Calculated properties

Q: What does r²SCAN give for C6Te2F12 (space group P21/c)?
A: The magnetic moment is 0.00 μ_B/atom.

Q: What does r2SCAN+rVV10 give for AgZn2GaSe4 (space group Cm, #8)?
A: The largest eigenvalue of κ_lat (r2SCAN, phonon BTE, T = 300 K) is 1.74 W/(m·K).

Q: What does r²SCAN give for MgHgS2 (space group P-4m2)?
A: The formation enthalpy is -0.92 eV atom⁻¹.

Q: What does isotropic Eliashberg theory in r2SCAN give for Sr3Cu4Sb4 (space group C2/m, #12)?
A: The r2SCAN-based critical temperature within the isotropic Migdal–Eliashberg formalism is 0.0 K.

Task: estimate the r²SCAN result for Ni2Co3O8 (space group C2/m, #12).
Answer: energy width of the hyperbolic regime 0.00 eV, CIE 1976 a,b chroma 4, L* 65, red–green coordinate a* -3, b* -1 and fraction of incident solar radiation absorbed by a flat surface 63 %

Task: estimate the DD-RSH-CAM with spin-orbit coupling result for Be2Sn2As3P (space group C2).
Answer: calculated difference between the lowest direct and fundamental band gaps (E_dir − E_g) in DD-RSH-CAM 0.15 eV

Q: What does r2SCAN+rVV10 give for SrAgTeF (space group P4/nmm, #129)?
A: The calculated density is 6.38 g/cm³, the decomposition energy ΔE_d (compound minus competing phases) is -25 meV atom⁻¹ and the cohesion energy is 4.30 eV atom⁻¹.

Q: What does rev-vdW-DF2 give for Y3Ag (space group Pnma, #62)?
A: The volume per atom is 28.2 Å^3/atom.